First-principles data

We ran DD-PBE0 on low-density a-InGaZnO4 (5.53 g/cm³) with interstitial O (mean of the values at the individual sites) (remark: a learned potential made the glass; not checked against measurements; it may sooner change its charge at most sites; a lower hop is often missed) and found that its lowest single-hop barrier (charge 0, the O-O bond passes to another pair of O) is 1.65 eV.